Calculated properties

amorphous In-Zn oxide (In:Zn = 1:5), Zn atom (bonded to 3 O and 1 H; to 4 O without the defect; 1.76 Å from the defect) at an O vacancy holding two H (charge +2; as one H on metal and a hydroxyl; the missing O was bonded to 2 In and 2 Zn; nearest metals Zn at 1.9 Å, Zn at 1.9 Å, In at 2.6 Å, In at 2.9 Å and Zn at 3.3 Å) by DFT-r2SCAN (remark: such values missed their lab check; a learned potential made the glass) → ⁶⁷Zn NMR quadrupolar coupling parameter C_Q 22.1 MHz, quadrupolar asymmetry 0.51
Ga-Zn-O in the amorphous phase (Ga:Zn at. ratio 1:1), Zn atom (bonded to 4 O; 3.74 Å from the defect) at an O vacancy holding one H (charge +1; as H on metal; the missing O was bonded to 1 Ga and 2 Zn; nearest metals Ga at 1.7 Å, Zn at 2.0 Å, Zn at 2.2 Å, Zn at 2.9 Å and Zn at 3.8 Å) by LAK on r2SCAN geometries (remark: such values missed their lab check; a learned potential made the glass) → ⁶⁷Zn NMR quadrupolar coupling parameter C_Q -12.4 MHz
amorphous indium gallium zinc oxide with an atomic ratio of In:Ga:Zn = 1:2:1, Zn atom (bonded to 5 O at 1.97 to 2.19 Å), melt-quench model no. 5, without defects by r2SCAN with semicore states (remark: such values missed their lab check; a learned potential made the glass) → ⁶⁷Zn NMR quadrupolar coupling parameter C_Q 14.4 MHz
amorphous indium gallium zinc oxide with an atomic ratio of In:Ga:Zn = 2:1:3, Zn atom (bonded to 4 O; 3.83 Å from the defect) at an O vacancy (charge 0; the missing O was bonded to 1 In and 2 Zn; nearest metals Zn at 1.2 Å, In at 1.8 Å, Zn at 2.5 Å, Zn at 3.3 Å and Zn at 3.3 Å) by HSE06 on r2SCAN geometries (remark: such values missed their lab check; a learned potential made the glass) → ⁶⁷Zn NMR quadrupolar coupling parameter C_Q 25.1 MHz
Ga-Zn-O in the amorphous phase (Ga:Zn at. ratio 1:2), Zn atom (bonded to 4 O; 2.10 Å from the defect) at an O vacancy holding one H (charge +1; as H on metal; the missing O was bonded to 1 Ga and 2 Zn; nearest metals Ga at 1.7 Å, Zn at 2.0 Å, Zn at 2.1 Å, Ga at 3.0 Å and Zn at 3.4 Å) by LAK on r2SCAN geometries (remark: such values missed their lab check; a learned potential made the glass) → ⁶⁷Zn NMR quadrupolar coupling parameter C_Q 29.7 MHz
In-Zn-O in the amorphous phase (In:Zn at. ratio 2:1), Zn atom (bonded to 4 O; 3.52 Å from the defect) at an O vacancy holding one H (charge +1; as H on metal; the missing O was bonded to 4 In; nearest metals In at 2.1 Å, In at 2.2 Å, In at 2.4 Å, In at 2.8 Å and Zn at 3.7 Å) by LAK on r2SCAN geometries (remark: such values missed their lab check; a learned potential made the glass; the structure isn't a minimum in HSE06) → ⁶⁷Zn NMR quadrupolar coupling parameter C_Q -22.2 MHz
In-Zn-O in the amorphous phase (In:Zn at. ratio 1:1), Zn atom (bonded to 4 O; 3.82 Å from the defect) at interstitial H (charge +1; as a hydroxyl; nearest metals In at 2.4 Å, Zn at 2.4 Å, In at 2.7 Å, Zn at 2.7 Å and In at 2.7 Å) by LAK on r2SCAN geometries (remark: such values missed their lab check; a learned potential made the glass) → ⁶⁷Zn NMR quadrupolar coupling parameter C_Q 15.5 MHz
Ga-Zn-O in the amorphous phase (Ga:Zn at. ratio 1:5), Zn atom (bonded to 3 O and 1 H; to 4 O without the defect; 1.86 Å from the defect) at an O vacancy holding two H (charge +2; as one H on metal and a hydroxyl; the missing O was bonded to 1 Ga and 3 Zn; nearest metals Ga at 1.8 Å, Zn at 1.9 Å, Zn at 2.5 Å, Ga at 3.2 Å and Zn at 3.2 Å) by DFT-r2SCAN (remark: such values missed their lab check; a learned potential made the glass) → ⁶⁷Zn NMR quadrupolar coupling parameter C_Q -35.4 MHz, quadrupolar asymmetry 0.36
In-Zn-O in the amorphous phase (In:Zn at. ratio 1:2), Zn atom (bonded to 4 O; 2.74 Å from the defect) at an O vacancy holding two H (charge +2; as one H on metal and a hydroxyl; the missing O was bonded to 2 In and 2 Zn; nearest metals In at 2.1 Å, Zn at 2.1 Å, Zn at 2.4 Å, In at 2.8 Å and Zn at 3.0 Å) by DFT-r2SCAN (remark: such values missed their lab check; a learned potential made the glass) → ⁶⁷Zn NMR quadrupolar coupling parameter C_Q -19.0 MHz, quadrupolar asymmetry 0.59
amorphous indium gallium zinc oxide with an atomic ratio of In:Ga:Zn = 5:1:6, Zn atom (bonded to 4 O at 1.91 to 2.03 Å), melt-quench model no. 6, without defects by LAK on r2SCAN geometries (remark: such values missed their lab check; a learned potential made the glass) → ⁶⁷Zn NMR quadrupolar coupling parameter C_Q 30.7 MHz
amorphous indium gallium zinc oxide with an atomic ratio of In:Ga:Zn = 1:1:4, Zn atom (bonded to 4 O at 1.87 to 2.11 Å), melt-quench model no. 5, without defects by LAK on r2SCAN geometries (remark: such values missed their lab check; a learned potential made the glass) → ⁶⁷Zn NMR quadrupolar coupling parameter C_Q -29.5 MHz
amorphous In-Zn oxide (In:Zn = 1:3), Zn atom (bonded to 3 O; to 4 O without the defect; 1.80 Å from the defect) at an O vacancy holding one H (charge -1; as H on metal; the missing O was bonded to 3 In and 1 Zn; nearest metals Zn at 1.8 Å, In at 1.9 Å, Zn at 2.0 Å, In at 2.8 Å and In at 3.7 Å) by HSE06 on r2SCAN geometries (remark: such values missed their lab check; a learned potential made the glass; it may ionize in a larger cell; metals trap two of the electrons, and in HSE06 such forms are almost never as stable as charge +1; includes a lasting rearrangement of the glass) → ⁶⁷Zn NMR quadrupolar coupling parameter C_Q 20.2 MHz
amorphous indium gallium zinc oxide with an atomic ratio of In:Ga:Zn = 1:3:6, Zn atom (bonded to 4 O; 3.70 Å from the defect) at interstitial H (charge +1; as a hydroxyl; nearest metals Ga at 2.5 Å, Zn at 2.6 Å, In at 3.0 Å, Zn at 3.0 Å and Zn at 3.1 Å) by DFT-r2SCAN (remark: such values missed their lab check; a learned potential made the glass) → ⁶⁷Zn NMR quadrupolar coupling parameter C_Q 16.7 MHz, quadrupolar asymmetry 0.72
low-density a-InGaZnO$_{4}$ model with ρ = 4.75 g·cm⁻³, Zn atom (bonded to 4 O; 3.44 Å from the defect) at an O vacancy with one H 4.3 Å away (charge +1; as H on metal; the missing O was bonded to 2 In and 1 Ga; the metals nearest to the vacant site are Ga at 1.9 Å, In at 2.4 Å, In at 2.9 Å, Zn at 3.3 Å and Zn at 4.0 Å) by DFT-r2SCAN (remark: such values missed their lab check; a learned potential made the glass) → ⁶⁷Zn NMR quadrupolar coupling parameter C_Q -31.2 MHz, quadrupolar asymmetry 0.19
amorphous In-Ga-Zn oxide (In:Ga:Zn = 2:3:1), Zn atom (bonded to 4 O at 1.96 to 2.12 Å), defect-free, quenched sample 7 by r2SCAN with semicore states (remark: such values missed their lab check; a learned potential made the glass; the sign means little, as η is near 1) → ⁶⁷Zn NMR quadrupolar coupling parameter C_Q 27.2 MHz
Ga-Zn-O in the amorphous phase (Ga:Zn at. ratio 2:1), Zn atom (bonded to 4 O; 3.74 Å from the defect) at interstitial H (charge -1; as H on metal; nearest metals Ga at 1.6 Å, Ga at 2.5 Å, Ga at 2.9 Å, Ga at 3.0 Å and Ga at 3.2 Å) by LAK on r2SCAN geometries (remark: such values missed their lab check; a learned potential made the glass; usually not the lowest form at this charge) → ⁶⁷Zn NMR quadrupolar coupling parameter C_Q 29.0 MHz
amorphous indium gallium zinc oxide with an atomic ratio of In:Ga:Zn = 1:1:2, Zn atom (bonded to 3 O at 1.87 to 1.99 Å), melt-quench model no. 7, without defects by LAK on r2SCAN geometries (remark: such values missed their lab check; a learned potential made the glass) → ⁶⁷Zn NMR quadrupolar coupling parameter C_Q 50.4 MHz
amorphous indium gallium zinc oxide with an atomic ratio of In:Ga:Zn = 2:1:2, Zn atom (bonded to 4 O at 1.91 to 2.02 Å) (the 3rd highest in coupling of 3 such), melt-quench model no. 6, without defects by r2SCAN with semicore states (remark: such values missed their lab check; a learned potential made the glass) → ⁶⁷Zn NMR quadrupolar coupling parameter C_Q -18.8 MHz
amorphous indium gallium zinc oxide with an atomic ratio of In:Ga:Zn = 1:4:1, Zn atom (bonded to 4 O at 1.91 to 2.33 Å), melt-quench model no. 3, without defects by LAK on r2SCAN geometries (remark: such values missed their lab check; a learned potential made the glass) → ⁶⁷Zn NMR quadrupolar coupling parameter C_Q -42.7 MHz
amorphous indium gallium zinc oxide with an atomic ratio of In:Ga:Zn = 5:1:3, Zn atom (bonded to 4 O; 3.45 Å from the defect) at an O vacancy (charge +2; the missing O was bonded to 2 In and 2 Zn; nearest metals In at 2.1 Å, Zn at 2.2 Å, In at 2.6 Å, Zn at 2.8 Å and In at 3.4 Å) by LAK on r2SCAN geometries (remark: such values missed their lab check; a learned potential made the glass) → ⁶⁷Zn NMR quadrupolar coupling parameter C_Q 31.2 MHz
amorphous In-Zn oxide (In:Zn = 5:1), Zn atom (bonded to 4 O at 1.89 to 2.02 Å), defect-free, quenched sample 5 by r2SCAN with semicore states (remark: such values missed their lab check; a learned potential made the glass) → ⁶⁷Zn NMR quadrupolar coupling parameter C_Q -23.4 MHz